Computed values

Calculations on an O vacancy near the interface of SiO2 on the ±c polar faces of 4H-SiC (d = 0.9 Å into a-SiO2 from interface 1, 4H-SiC(0001) Si face / a-SiO2, 2 Si nearest neighbors) with r²SCAN (remark: one site in one model; shallow levels aren't counted) yield a charge state stable throughout the bandgap of 4H-SiC of 0.00 e.